DFT results

Crystal, System, Theory, Remark, ⁷¹Ga quadrupolar coupling constant C_Q [MHz], Electric field gradient asymmetry parameter
amorphous In-Ga mixed oxide with a molar In-to-Ga ratio of 1:5, "Ga atom (bonded to 5 O at 1.89 to 2.07 Å), quenched structure 7, no defects", r²SCAN, "such values missed their lab check; a learned potential made the glass; the sign means little, as η is near 1", -10.2, 0.99